Simulation summary

Formula, Case, Functional, Remark, Activation energy of non-dissociative desorption at 250 °C (Arrhenius) [eV], Base-10 logarithm of the rate constant for desorption of the intact molecule in s⁻¹ at 150 °C, Base-10 logarithm of the rate constant for desorption of the intact molecule in s⁻¹ at 250 °C, Base-10 logarithm of the rate constant for desorption of the intact molecule in s⁻¹ at 350 °C
amorphous SiO2 surface bearing 4.1 OH groups per nm², "Mo(C6H6)2 adsorbed on a full inhibitor layer of (dimethylamino)trimethylsilane (bound by SiMe3(NMe2) + H* → SiC3H9* + C2H7N; 2.8 per nm²), 1.45 nm² supercell", transition-state theory on ωB97M-V//r²SCAN+rVV10, not checked against measurements; a structure isn't fully relaxed; one patch of a glass that a learned potential made; the slab has a lower form; with estimated vibrations, 0.61, 9.2, 10.6, 11.5